DFT results

Q: What does r2SCAN give for a Zn atom (bonded to 4 O; to 5 O without the defect; 2.45 Å from the defect) at an O vacancy with one H 2.5 Å away (charge -1; as H on metal; the missing O was bonded to 2 Ga and 2 Zn; the metals nearest to the vacant site are Zn at 1.6 Å, Ga at 2.1 Å, Ga at 2.2 Å, Zn at 2.4 Å and Ga at 3.6 Å) in amorphous Ga-Zn oxide (Ga:Zn = 2:1) (remark: not checked against measurements; a learned potential made the glass; metals trap two of the electrons; without the cell's charged background, about 0.2 eV higher per unit of positive charge; with the core hole its sign may differ)?
A: The initial-state Zn 1s binding-energy shift (relative to its element's mean in the defect-free film) is 0.55 eV and the initial-state Zn 1s binding-energy shift (relative to the same atom without the defect) is 0.43 eV.

Task: estimate the r2SCAN result for a Zn atom (bonded to 5 O; 2.85 Å from the defect) at an O vacancy holding two H (charge +2; as one H on metal and a hydroxyl; the missing O was bonded to 3 In and 1 Zn; nearest metals In at 2.1 Å, In at 2.1 Å, Zn at 2.5 Å, In at 2.6 Å and Zn at 3.2 Å) in amorphous 2:1:3 indium-gallium-zinc oxide (remark: not checked against measurements; a learned potential made the glass; without the cell's charged background, about 0.2 eV higher per unit of positive charge; with the core hole its sign may differ).
Answer: initial-state Zn 1s binding-energy shift (relative to its element's mean in the defect-free film) -0.16 eV and initial-state Zn 1s binding-energy shift (relative to the same atom without the defect) -0.01 eV